Relaxed structures from a DFT study of interstitial H near the interface of SiO2 on the polar faces of 4H-SiC (model 3)

They can include metastable forms and reference structures, such as a clean host or a free molecule. Learned potentials proposed many of the starting structures, and made any amorphous part.

A periodic cell (C91H9O62Si119, net moment 1 μB), relaxed in r2SCAN:
281
Lattice="11.0972 0 0 -0.4268 11.089 0 -0.2774 0.1456 26.3739" pbc="T T T"
C 8.038 0.771 0.647
C 4.14 4.48 0.63
C 3.307 7.458 0.591
C 0.061 0.041 0.717
C 5.054 1.521 0.745
C 10.154 2.997 0.712
C 7.151 3.754 0.687
C 1.18 5.207 0.746
C 5.533 9.631 0.698
C 2.014 2.162 0.77
C 9.326 5.953 0.789
C 6.343 6.702 0.76
C 0.363 8.154 0.805
C 8.548 8.961 0.837
C 2.517 10.4 1.056
Si 9.786 1.248 1.253
Si 6.761 2.019 1.329
Si 3.748 2.74 1.281
Si 0.758 3.477 1.319
Si 8.874 4.231 1.316
Si 5.871 4.975 1.314
Si 2.888 5.724 1.282
Si 5.041 7.928 1.308
Si 2.065 8.652 1.349
Si 4.247 10.882 1.341
Si -0.077 6.442 1.375
Si 8.061 7.189 1.351
Si 10.262 9.431 1.41
Si 7.205 10.166 1.364
Si 1.664 0.522 1.584
C 9.753 1.263 3.185
C 6.76 2.013 3.214
C 3.752 2.753 3.194
C 0.775 3.483 3.219
C 8.882 4.226 3.212
C 5.884 4.972 3.202
C 2.908 5.718 3.189
C 8.043 7.203 3.236
C 5.036 7.929 3.204
C 7.199 10.151 3.241
C -0.072 6.446 3.256
C 2.07 8.649 3.262
C 10.211 9.418 3.288
C 4.224 10.885 3.251
C 1.637 0.529 3.395
Si 8.47 2.5 3.838
Si 5.466 3.247 3.835
Si 2.481 3.99 3.837
Si 7.603 5.464 3.842
Si 4.608 6.206 3.84
Si 6.346 0.29 3.874
Si 3.368 1.034 3.895
Si 0.339 1.777 3.895
Si 10.592 4.723 3.858
Si 1.635 6.934 3.877
Si 9.754 7.687 3.881
Si 6.751 8.421 3.852
Si 3.77 9.158 3.871
Si 0.801 9.876 3.944
Si 8.911 10.64 3.872
C 8.464 2.504 5.739
C 5.468 3.248 5.732
C 2.482 3.993 5.74
C 7.601 5.466 5.739
C 4.609 6.208 5.737
C 6.745 8.421 5.748
C 6.333 0.288 5.761
C 3.35 1.037 5.781
C 0.343 1.779 5.782
C 10.595 4.73 5.755
C 1.633 6.943 5.771
C 9.743 7.688 5.773
C 3.764 9.163 5.767
C 0.787 9.893 5.821
C 8.895 10.64 5.767
Si 1.632 0.545 6.409
Si 9.738 1.277 6.387
Si 6.751 2.017 6.362
Si 3.763 2.766 6.376
Si 0.778 3.504 6.389
Si 8.888 4.236 6.362
Si 5.889 4.977 6.358
Si 2.908 5.713 6.383
Si -0.074 6.457 6.393
Si 8.031 7.193 6.373
Si 5.037 7.928 6.38
Si 2.064 8.662 6.417
Si 10.169 9.408 6.415
Si 7.184 10.14 6.381
Si 4.196 10.886 6.39
C 6.741 2.016 8.243
C 8.89 4.243 8.245
C 5.881 4.982 8.245
C 1.622 0.55 8.304
C 9.735 1.275 8.265
C 3.752 2.768 8.259
C 0.779 3.508 8.28
C 2.901 5.719 8.274
C -0.073 6.47 8.285
C 8.032 7.198 8.259
C 5.029 7.928 8.268
C 2.053 8.67 8.306
C 10.163 9.415 8.308
C 7.178 10.134 8.268
C 4.181 10.887 8.272
Si 7.174 3.751 8.846
Si -0.091 0.053 8.938
Si 8.027 0.778 8.872
Si 5.021 1.533 8.88
Si 2.057 2.279 8.926
Si 10.164 2.999 8.883
Si 4.17 4.486 8.897
Si 1.197 5.235 8.919
Si 9.316 5.975 8.89
Si 6.326 6.708 8.878
Si 3.324 7.435 8.93
Si 8.462 8.91 8.929
Si 5.463 9.653 8.892
Si 2.474 10.399 8.923
Si 0.346 8.192 8.953
C 8.014 0.77 10.744
C 7.172 3.756 10.71
C -0.104 0.064 10.85
C 5.006 1.536 10.764
C 2.055 2.289 10.836
C 10.159 2.993 10.763
C 4.157 4.49 10.791
C 1.186 5.242 10.82
C 9.328 5.983 10.776
C 6.329 6.715 10.757
C 3.31 7.434 10.84
C 8.466 8.904 10.844
C 5.454 9.651 10.777
C 2.463 10.407 10.817
C 0.346 8.21 10.874
Si 6.733 2.023 11.293
Si 8.89 4.247 11.322
Si 5.885 4.986 11.32
Si 1.615 0.561 11.448
Si 9.677 1.293 11.436
Si 0.749 3.517 11.421
Si 8.033 7.159 11.449
Si 5.034 7.922 11.399
Si 7.165 10.138 11.396
Si 4.179 10.892 11.395
Si 3.771 2.78 11.477
Si 2.88 5.704 11.483
Si -0.077 6.479 11.473
Si 2.059 8.699 11.499
Si 10.158 9.438 11.525
C 6.722 2.005 13.104
C 8.91 4.261 13.144
C 5.861 4.995 13.137
C 1.61 0.598 13.333
C 0.715 3.528 13.302
C 5.034 7.893 13.273
C 7.145 10.117 13.271
C 4.191 10.891 13.276
C 9.62 1.308 13.362
C 2.868 5.688 13.444
C -0.059 6.495 13.393
C 8.032 7.118 13.379
C 2.084 8.732 13.435
C 3.798 2.789 13.46
C 10.156 9.468 13.491
Si 6.322 0.338 13.769
Si 3.365 1.031 13.927
Si 0.244 1.806 13.853
Si 8.289 2.661 13.872
Si 5.653 3.308 13.903
Si 10.517 4.768 13.897
Si 7.541 5.273 13.895
Si 4.634 6.153 13.867
Si 6.744 8.361 13.858
Si 1.651 7.008 14.042
Si 9.72 7.691 14.03
Si 3.857 9.172 13.969
Si 8.779 10.673 14.011
Si 2.394 3.926 14.051
Si 0.807 10.002 14.075
C 7.168 3.737 15.122
O 6.412 0.547 15.385
O 0.09 1.889 15.466
O 10.205 4.836 15.528
O 4.839 5.971 15.481
H 9.709 7.658 15.513
O 6.701 8.269 15.486
O 3.422 0.846 15.552
O 4.22 9.16 15.604
O 8.445 10.708 15.646
O 2.055 3.657 15.688
O 1.758 7.225 15.68
O 1 10.256 15.723
H 7.172 3.732 16.208
Si 1.015 2.671 16.531
Si 5.542 8.766 16.504
Si 7.085 11.125 16.451
Si 2.386 0.18 16.599
Si 10.5 4.899 17.114
Si 4.676 6.08 17.072
Si 1.837 6.789 17.235
O 1.703 1.465 17.343
O 6.294 9.97 17.293
O 7.839 1.265 17.427
O 0.012 3.456 17.53
O 0.556 5.915 17.51
O 3.145 5.899 17.494
O 5.186 7.559 17.519
O 5.462 4.884 17.789
O 2.689 10.532 17.824
O 9.301 5.497 18.035
O 1.81 7.88 18.43
Si 7.524 1.727 18.919
O 6.953 3.23 19.012
Si 5.646 4.152 19.211
Si 2.533 10.563 19.434
Si 9.601 6.273 19.458
O 10.5 7.643 19.466
O 6.458 0.726 19.642
O 4.38 3.235 19.643
O 8.935 1.706 19.706
Si 0.902 8.22 19.741
O 1.129 9.835 19.87
O 2.967 0.986 20.035
O 8.147 6.686 20.011
O 3.806 9.694 19.953
O 5.907 5.286 20.331
O 10.383 5.168 20.367
O 5.876 7.953 20.456
Si 3.747 2.219 20.748
Si 6.725 6.612 20.763
Si 4.785 9.001 21.035
O 1.393 7.616 21.179
Si 6.211 0.68 21.258
Si 8.983 1.719 21.31
O 4.917 1.554 21.648
O 5.598 10.229 21.741
O 9.889 0.493 21.818
O 2.811 3.059 21.759
Si 10.328 4.513 21.841
O 7.489 1.438 21.896
O 9.541 3.112 21.855
O 3.848 8.161 22.045
O 2.87 5.699 22.097
Si 2.523 7.271 22.291
O 7.012 6.476 22.354
O 0.671 4.311 22.512
Si 2.276 4.293 22.649
O 9.492 5.532 22.748
O 9.121 9.457 23.297
Si 9.401 11.053 23.33
Si 8.132 6.023 23.417
O 2.074 7.575 23.86
O 0.04 0.582 24.021
O 2.676 4.197 24.231
H 1.399 10.011 24.215
O 8.631 0.459 24.258
O 8.563 7.24 24.355
Si 8.18 8.776 24.44
O 7.6 4.969 24.479
O 6.567 8.902 24.478
O 7.299 2.479 24.663
O 5.22 3.96 24.656
O 4.001 9.055 24.695
O 6.067 0.191 24.764
O 4.132 6.344 24.765
Si 3.913 4.765 25.137
Si 3.223 7.671 25.068
O 1.273 10.206 25.149
Si 7.445 0.98 25.179
Si 6.732 3.857 25.216
Si 5.363 9.743 25.213
Si 0.736 0.417 25.47
O 1.55 1.849 25.743
O 8.702 9.361 25.838
H 4.752 1.638 26.024
H 9.895 3.178 25.986
H 0.855 5.363 26.021
H 6.091 6.846 26.038
H 9.079 6.124 26.073
H 0.073 8.318 26.085

A periodic cell (C91H9O62Si119, charge -1), relaxed in r2SCAN:
281
Lattice="11.0972 0 0 -0.4268 11.089 0 -0.2774 0.1456 26.3739" pbc="T T T"
C 4.102 4.504 0.646
C 8.037 0.815 0.699
C 5.023 1.539 0.736
C 7.127 3.788 0.695
C 5.501 9.666 0.719
C 0.04 0.072 0.779
C 1.956 2.199 0.793
C 10.133 3.033 0.76
C 1.168 5.24 0.795
C 9.301 5.99 0.815
C 6.311 6.731 0.805
C 0.351 8.191 0.833
C 3.312 7.475 0.851
C 8.522 9.002 0.857
C 2.415 10.416 0.881
Si 9.778 1.283 1.302
Si 6.731 2.049 1.331
Si 3.711 2.77 1.272
Si 8.847 4.265 1.337
Si 5.833 5.007 1.325
Si 2.88 5.804 1.331
Si 4.18 10.892 1.317
Si 0.733 3.524 1.37
Si -0.091 6.477 1.39
Si 8.025 7.221 1.371
Si 4.966 7.938 1.352
Si 2.08 8.629 1.411
Si 10.248 9.457 1.437
Si 7.172 10.2 1.39
Si 1.632 0.547 1.653
C 9.727 1.291 3.229
C 6.724 2.036 3.224
C 3.717 2.768 3.204
C 8.851 4.252 3.237
C 5.853 4.993 3.223
C 4.167 10.897 3.236
C 0.743 3.51 3.267
C 2.879 5.714 3.26
C -0.096 6.473 3.281
C 8.021 7.231 3.261
C 5.04 7.962 3.272
C 2.025 8.695 3.327
C 10.178 9.442 3.318
C 7.168 10.177 3.267
C 1.609 0.557 3.446
Si 5.43 3.269 3.841
Si 6.298 0.307 3.868
Si 3.342 1.055 3.912
Si 0.309 1.806 3.93
Si 8.436 2.524 3.853
Si 2.455 4.009 3.873
Si 10.564 4.752 3.88
Si 7.571 5.49 3.854
Si 4.578 6.234 3.863
Si 1.617 6.958 3.901
Si 9.729 7.708 3.901
Si 6.727 8.445 3.886
Si 3.742 9.171 3.892
Si 8.879 10.665 3.893
Si 0.768 9.897 3.983
C 5.437 3.264 5.747
C 6.298 0.302 5.768
C 3.324 1.05 5.803
C 0.313 1.796 5.814
C 8.431 2.522 5.758
C 2.455 3.997 5.778
C 10.567 4.748 5.781
C 7.573 5.485 5.758
C 4.586 6.224 5.768
C 1.606 6.958 5.801
C 9.718 7.705 5.798
C 6.729 8.44 5.784
C 3.738 9.182 5.796
C 8.864 10.658 5.791
C 0.751 9.915 5.859
Si 1.604 0.562 6.428
Si 9.706 1.293 6.402
Si 6.718 2.03 6.368
Si 3.736 2.777 6.394
Si 0.75 3.52 6.408
Si 8.858 4.253 6.374
Si 5.862 4.992 6.37
Si 2.883 5.726 6.396
Si -0.099 6.473 6.409
Si 8.007 7.209 6.391
Si 5.014 7.944 6.394
Si 2.036 8.678 6.431
Si 10.137 9.425 6.434
Si 7.154 10.158 6.395
Si 4.168 10.899 6.405
C 1.597 0.561 8.324
C 9.706 1.285 8.282
C 6.714 2.023 8.257
C 3.729 2.775 8.278
C 0.751 3.518 8.3
C 8.862 4.252 8.261
C 5.858 4.989 8.261
C 2.877 5.728 8.292
C -0.1 6.479 8.304
C 8.006 7.206 8.279
C 5.005 7.938 8.289
C 2.028 8.68 8.325
C 10.133 9.424 8.328
C 7.149 10.147 8.287
C 4.157 10.897 8.292
Si 10.979 0.062 8.946
Si 7.999 0.786 8.884
Si 4.997 1.54 8.893
Si 2.033 2.289 8.935
Si 10.137 3.007 8.893
Si 7.147 3.756 8.855
Si 4.147 4.493 8.904
Si 1.173 5.244 8.927
Si 9.29 5.982 8.899
Si 6.3 6.715 8.89
Si 3.3 7.443 8.939
Si 8.432 8.919 8.94
Si 5.437 9.661 8.906
Si 2.45 10.407 8.933
Si 0.32 8.201 8.96
C 7.148 3.754 10.722
C 7.988 0.771 10.759
C 4.983 1.536 10.78
C 2.034 2.292 10.843
C 10.134 2.994 10.774
C 4.137 4.49 10.799
C 1.164 5.244 10.827
C 9.301 5.983 10.785
C 6.305 6.715 10.772
C 5.43 9.651 10.795
C 2.443 10.41 10.827
C 10.967 0.067 10.857
C 3.287 7.435 10.851
C 0.321 8.214 10.882
C 8.438 8.906 10.857
Si 6.708 2.022 11.306
Si 8.864 4.247 11.325
Si 5.863 4.986 11.327
Si 1.591 0.563 11.443
Si 9.652 1.294 11.441
Si 0.728 3.518 11.419
Si 5.01 7.92 11.411
Si 7.139 10.14 11.41
Si 4.157 10.892 11.408
Si 3.749 2.783 11.48
Si 2.862 5.701 11.48
Si -0.103 6.481 11.465
Si 8.009 7.16 11.455
Si 2.037 8.701 11.499
Si 10.13 9.44 11.525
C 6.7 1.999 13.119
C 8.887 4.255 13.147
C 5.843 4.989 13.146
C 1.587 0.592 13.32
C 0.696 3.52 13.298
C 5.012 7.884 13.288
C 7.12 10.114 13.289
C 4.171 10.885 13.294
C 9.595 1.302 13.367
C 2.854 5.675 13.433
C -0.083 6.488 13.377
C 8.012 7.113 13.386
C 2.062 8.726 13.434
C 3.776 2.787 13.462
C 10.129 9.463 13.487
Si 6.301 0.336 13.794
Si 0.224 1.797 13.84
Si 3.337 1.03 13.914
Si 8.269 2.657 13.879
Si 5.633 3.304 13.912
Si 10.501 4.76 13.877
Si 7.523 5.269 13.902
Si 4.617 6.14 13.879
Si 6.724 8.354 13.867
Si 2.372 3.92 14.048
Si 1.63 6.988 13.999
Si 9.703 7.685 14.026
Si 3.834 9.162 13.981
Si 8.758 10.668 14.02
Si 0.775 9.995 14.054
C 7.152 3.733 15.133
O 6.407 0.553 15.413
O 3.371 0.861 15.536
O 0.079 1.865 15.453
O 10.209 4.822 15.506
O 4.83 5.929 15.495
H 9.705 7.648 15.51
O 6.686 8.248 15.495
O 1.741 7.142 15.629
O 4.203 9.137 15.617
O 2.025 3.653 15.688
O 0.939 10.257 15.697
O 8.431 10.699 15.658
H 7.159 3.727 16.218
Si 0.988 2.655 16.521
Si 5.527 8.741 16.515
Si 7.076 11.113 16.476
Si 2.324 0.184 16.56
Si 10.494 4.859 17.088
Si 4.69 6.03 17.092
Si 1.84 6.72 17.17
O 1.669 1.457 17.345
O 6.28 9.947 17.299
O 7.855 1.224 17.483
O -0.041 3.405 17.514
O 0.584 5.827 17.512
O 3.152 5.862 17.502
O 5.191 7.519 17.525
O 2.634 10.51 17.74
O 5.468 4.832 17.827
O 9.292 5.459 17.983
O 1.777 7.923 18.231
Si 7.567 1.664 18.992
O 6.996 3.176 19.083
O 10.44 7.677 19.232
Si 5.687 4.114 19.262
Si 2.629 10.528 19.345
Si 9.645 6.247 19.385
Si 0.865 8.184 19.545
O 4.053 9.804 19.612
O 6.509 0.659 19.703
O 4.431 3.201 19.73
O 8.968 1.574 19.797
O 1.286 9.732 19.878
O 3.057 0.922 20.009
O 8.224 6.604 20.003
O 10.433 5.162 20.315
O 5.948 5.286 20.343
O 6.12 7.987 20.332
Si 6.816 6.591 20.75
Si 4.855 8.92 20.696
Si 3.814 2.125 20.795
O 1.204 7.298 20.857
O 3.722 7.836 21.049
Si 6.242 0.528 21.312
Si 9.02 1.665 21.408
O 5 1.481 21.691
Si 2.512 7.056 21.747
O 5.473 10.07 21.699
O 2.828 2.865 21.829
O 9.359 3.186 21.795
Si 10.317 4.488 21.787
O 2.835 5.475 21.82
O 10.126 0.68 22.034
O 7.581 1.148 21.995
O 7.097 6.47 22.341
O 0.65 4.135 22.43
Si 2.261 4.168 22.596
O 9.585 5.553 22.734
H 4.899 7.608 23.01
O 2.373 7.657 23.243
O 8.746 9.676 23.301
Si 8.223 6.035 23.416
Si 9.515 11.093 23.49
Si 3.83 7.739 23.99
O -0.11 11.063 24.144
O 2.677 4.248 24.169
O 8.684 7.302 24.284
O 9.048 0.883 24.496
O 7.674 4.978 24.477
Si 8.091 8.766 24.473
O 6.491 8.658 24.638
O 4.005 9.221 24.624
O 7.166 2.48 24.677
O 5.22 4.113 24.651
O 5.995 11.144 24.694
O 4.015 6.41 24.866
Si 7.611 1.044 25.225
Si 6.719 3.911 25.218
Si 3.86 4.833 25.158
Si 5.401 9.735 25.259
Si 0.836 0.422 25.604
O 1.353 2.007 25.737
O 8.613 9.437 25.834
O 1.759 10.597 25.827
H 4.742 1.667 26.011
H 9.899 3.199 26.035
H 0.864 5.395 26.069
H 9.057 6.153 26.098
H 6.037 6.885 26.086
H 0.103 8.354 26.11

A periodic cell (C91H9O62Si119, charge -1), relaxed in r2SCAN:
281
Lattice="11.0972 0 0 -0.4268 11.089 0 -0.2774 0.1456 26.3739" pbc="T T T"
C 4.122 4.469 0.615
C 3.275 7.441 0.586
C 5.497 9.695 0.608
C 0.055 0.052 0.744
C 8.084 0.83 0.695
C 5.053 1.534 0.715
C 10.15 3.019 0.735
C 7.141 3.773 0.679
C 1.165 5.215 0.745
C 6.315 6.719 0.726
C 1.974 2.173 0.756
C 9.306 5.976 0.768
C 0.339 8.173 0.777
C 8.504 8.994 0.788
C 2.433 10.402 0.845
Si 3.733 2.737 1.246
Si 5.025 7.981 1.223
Si 9.803 1.272 1.294
Si 6.762 2.035 1.306
Si 0.744 3.494 1.334
Si 8.859 4.25 1.303
Si 5.853 4.993 1.282
Si 2.878 5.725 1.268
Si -0.096 6.458 1.349
Si 8.029 7.217 1.308
Si 2.045 8.642 1.349
Si 7.16 10.2 1.304
Si 4.21 10.885 1.263
Si 10.226 9.446 1.379
Si 1.64 0.529 1.615
C 9.751 1.28 3.214
C 6.741 2.026 3.201
C 3.732 2.755 3.175
C 0.761 3.496 3.232
C 8.866 4.24 3.206
C 5.866 4.985 3.182
C 2.894 5.721 3.182
C -0.089 6.458 3.24
C 8.023 7.217 3.208
C 5.019 7.949 3.161
C 2.048 8.659 3.249
C 7.172 10.169 3.21
C 4.176 10.891 3.197
C 10.183 9.424 3.268
C 1.625 0.54 3.41
Si 6.311 0.296 3.83
Si 8.452 2.511 3.828
Si 5.449 3.257 3.809
Si 2.471 3.997 3.827
Si 10.576 4.735 3.848
Si 7.584 5.479 3.817
Si 4.595 6.226 3.807
Si 6.728 8.439 3.814
Si 3.755 9.168 3.837
Si 3.356 1.041 3.881
Si 0.328 1.79 3.906
Si 1.62 6.941 3.857
Si 9.73 7.695 3.857
Si 0.776 9.88 3.928
Si 8.883 10.649 3.852
C 6.311 0.292 5.735
C 8.448 2.511 5.733
C 5.452 3.255 5.717
C 2.473 3.996 5.735
C 10.582 4.736 5.75
C 7.587 5.474 5.723
C 4.597 6.218 5.717
C 6.73 8.427 5.725
C 3.749 9.169 5.746
C 3.339 1.041 5.773
C 0.333 1.785 5.789
C 1.619 6.947 5.758
C 9.728 7.692 5.758
C 0.769 9.896 5.81
C 8.877 10.644 5.755
Si 6.734 2.019 6.34
Si 8.873 4.242 6.348
Si 5.875 4.984 6.336
Si 1.622 0.548 6.399
Si 9.723 1.28 6.375
Si 3.752 2.77 6.364
Si 0.768 3.511 6.381
Si 2.899 5.719 6.364
Si -0.087 6.462 6.377
Si 8.015 7.199 6.352
Si 5.025 7.935 6.356
Si 2.051 8.666 6.397
Si 10.151 9.411 6.399
Si 7.165 10.145 6.357
Si 4.183 10.889 6.373
C 6.73 2.014 8.23
C 8.88 4.244 8.236
C 5.872 4.981 8.231
C 8.022 7.199 8.245
C 1.614 0.548 8.298
C 9.725 1.274 8.257
C 3.743 2.767 8.251
C 0.77 3.509 8.275
C 2.892 5.72 8.263
C -0.082 6.471 8.275
C 5.02 7.929 8.254
C 2.044 8.67 8.295
C 10.153 9.414 8.298
C 7.166 10.135 8.253
C 4.172 10.886 8.262
Si 7.164 3.748 8.83
Si 10.997 0.052 8.926
Si 8.016 0.776 8.858
Si 5.013 1.53 8.868
Si 2.049 2.277 8.915
Si 10.154 2.998 8.871
Si 4.162 4.484 8.883
Si 1.189 5.235 8.908
Si 9.307 5.975 8.875
Si 6.317 6.708 8.861
Si 3.316 7.434 8.915
Si 0.338 8.191 8.939
Si 8.451 8.911 8.913
Si 5.454 9.652 8.879
Si 2.467 10.396 8.913
C 8.009 0.763 10.735
C 7.168 3.748 10.698
C 6.324 6.709 10.744
C 5.001 1.528 10.757
C 2.051 2.283 10.829
C 10.154 2.987 10.755
C 4.152 4.484 10.781
C 1.181 5.237 10.812
C 9.324 5.977 10.765
C 3.305 7.428 10.83
C 8.461 8.9 10.833
C 5.45 9.644 10.769
C 2.462 10.4 10.812
C -0.535 11.148 10.842
C 0.342 8.204 10.867
Si 6.728 2.015 11.285
Si 8.886 4.241 11.31
Si 5.881 4.979 11.305
Si 1.613 0.553 11.44
Si 9.673 1.286 11.427
Si 0.745 3.511 11.413
Si 8.029 7.153 11.434
Si 5.03 7.914 11.388
Si 7.16 10.132 11.388
Si 4.178 10.885 11.392
Si 3.767 2.773 11.467
Si 2.877 5.697 11.472
Si -0.081 6.473 11.464
Si 2.056 8.691 11.491
Si 10.154 9.432 11.515
C 6.722 1.993 13.098
C 8.91 4.251 13.134
C 5.862 4.983 13.123
C 1.612 0.585 13.326
C 0.714 3.515 13.296
C 5.034 7.878 13.264
C 7.145 10.107 13.267
C 4.197 10.879 13.28
C 9.619 1.296 13.357
C 2.868 5.674 13.435
C -0.058 6.483 13.389
C 8.033 7.107 13.364
C 2.086 8.719 13.431
C 3.798 2.777 13.453
C 10.159 9.457 13.483
Si 6.329 0.33 13.779
Si 0.245 1.792 13.846
Si 6.745 8.348 13.846
Si 3.367 1.019 13.924
Si 8.289 2.651 13.863
Si 5.654 3.298 13.893
Si 10.516 4.755 13.894
Si 7.541 5.263 13.883
Si 4.636 6.136 13.858
Si 2.394 3.912 14.044
Si 1.655 6.994 14.039
Si 9.72 7.68 14.02
Si 3.861 9.155 13.968
Si 8.781 10.659 14.006
Si 0.811 9.989 14.07
C 7.169 3.727 15.113
O 6.448 0.549 15.398
O 3.429 0.83 15.548
O 0.099 1.862 15.46
O 10.205 4.812 15.526
O 4.848 5.934 15.468
H 9.703 7.646 15.503
O 6.709 8.238 15.472
O 4.23 9.127 15.603
O 8.456 10.677 15.643
O 2.058 3.632 15.68
O 1.777 7.199 15.676
O 1.012 10.238 15.717
H 7.173 3.72 16.198
Si 1.024 2.641 16.527
Si 5.552 8.721 16.5
Si 7.106 11.093 16.467
Si 2.402 0.155 16.602
Si 10.51 4.867 17.114
Si 4.704 6.018 17.066
Si 1.86 6.751 17.232
O 1.714 1.44 17.342
O 6.297 9.931 17.284
O 7.899 1.18 17.491
O 0.014 3.418 17.522
O 0.583 5.867 17.49
O 3.169 5.859 17.486
O 5.221 7.499 17.507
O 5.483 4.797 17.753
O 2.713 10.505 17.818
O 9.325 5.456 18.048
O 1.823 7.837 18.425
Si 7.589 1.641 18.992
O 6.999 3.146 19.023
Si 5.685 4.073 19.188
O 10.496 7.633 19.411
Si 2.571 10.499 19.436
Si 9.597 6.265 19.462
O 4.422 3.159 19.625
O 6.533 0.64 19.719
Si 0.9 8.188 19.731
O 8.988 1.613 19.803
O 1.143 9.8 19.845
O 3.815 9.583 19.924
O 8.131 6.698 19.955
O 3.065 0.904 20.064
O 5.924 5.238 20.271
O 10.359 5.208 20.432
O 5.863 7.891 20.495
Si 6.732 6.555 20.747
Si 3.825 2.156 20.768
Si 4.743 8.911 21.069
O 1.338 7.567 21.168
Si 6.273 0.582 21.338
Si 9.049 1.703 21.416
O 5.034 1.563 21.67
O 2.849 2.984 21.744
O 9.329 3.222 21.843
O 5.516 10.153 21.79
Si 10.287 4.514 21.895
O 10.187 0.74 22.019
O 7.614 1.198 22.003
O 3.781 8.056 22.029
O 2.77 5.614 22.056
O 7.06 6.332 22.305
Si 2.446 7.189 22.302
O 0.636 4.125 22.478
Si 2.248 4.193 22.631
O 9.581 5.556 22.887
O 8.696 9.799 23.272
Si 8.168 6.082 23.445
Si 9.586 11.13 23.469
O 1.983 7.428 23.862
O -0.022 10.972 24.083
O 2.678 4.097 24.203
O 8.537 7.433 24.195
O 6.295 8.703 24.43
Si 7.886 8.901 24.378
O 9.326 1.031 24.549
O 7.605 5.07 24.547
O 5.24 3.94 24.642
O 6.519 11.006 24.617
O 7.335 2.502 24.668
O 4.074 6.266 24.744
O 3.916 8.92 24.679
H 4.294 11.094 24.667
Si 3.166 7.595 25.045
Si 5.201 9.947 25.006
Si 3.9 4.703 25.112
Si 7.836 1.073 25.212
Si 6.756 3.88 25.204
Si 0.852 0.38 25.552
O 1.385 1.959 25.708
O 8.543 9.424 25.772
O 1.763 10.537 25.802
H 4.778 1.642 25.989
H 9.917 3.167 26.011
H 0.841 5.35 26.019
H 6.065 6.881 26.002
H 9.065 6.144 26.051
H 0.054 8.327 26.053
